formula & symmetry & system & method & remark & result \\
\hline
GeSi2 & Cm & +2% uniaxial strain along [100], other dimensions held & HSE06@PBE & doubtful: the step to a band edge, which was taken from another method's bands, may not hold here & calculated bandgap energy 0.92 eV \\
Fe3IrNi2B6 & Amm2 & - & PBE & - & net magnetic moment μ 0.22 μB/atom \\
MgCaCl2Br2 & Cm & - & PET-OMat-S+D3(BJ) (machine-learned potential) & - & frequency of the lowest Γ-point optical mode (negative values denote imaginary frequencies) 70.33 cm-1 \\
ZrSnTe4 & P3m1 & +1.6% equibiaxial strain in (0001) & PBE & - & electronic DOS in a window of about ±0.2 eV centered on the Fermi energy 0.373 states/eV per atom \\
TiPt2CoSi4 & Pm & -1.5% strain applied along the [010] axis & PBE & - & V/N 14.6 Å3/atom \\
In3BP4 & R3m & - & GFN1-xTB (tight binding) & - & V/N 23.1 Å3/atom \\
ZrTiNb4N6 & C2 & under an applied pressure of 6 GPa & r2SCAN & - & V/N 10.6 Å3/atom \\
Ta2Al3C4 & P63/mmc & - & r2SCAN & - & V/N 11.1 Å3/atom \\